Calculated properties

## monoclinic Ga3AlNAs3 (Pm, no. 6), (001) biaxial strain, ε = +1%
MACE-MPA-0+D3(BJ) (machine-learned potential) results
minimum optical phonon frequency ω_min at the Γ point (imaginary modes negative): 66.00 cm^-1

## orthorhombic TiMo6Ga (Amm2, no. 38)
PET-OMat-S (machine-learned potential) results
minimum optical phonon frequency ω_min at the Γ point (imaginary modes negative): 119.0 cm^-1